Simulation summary

A two-dimensional (2D) nanosheet of CaSb2F12 was studied in HSE06 hybrid DFT, where its E_vac − E_CBM equals 4.96 eV. a (110)-oriented Si4C3Ge surface (space group Pmc21, orthorhombic) (8.6 Å slab) was studied in HSE06 hybrid DFT, where its E_vac − E_CBM equals 3.96 eV. The (0001) surface of Sr3CoC3N3 (space group P63/m) (10.7 Å film) was studied in r2SCAN+rVV10, where its E_vac − E_CBM equals 1.74 eV. A two-dimensional (2D) nanosheet of ordered YOBr0.5I0.5 (space group P4mm, tetragonal) (layer count 1) was studied in DFT-LDA (remark: doubtful), where its E_vac − E_CBM equals 2.89 eV.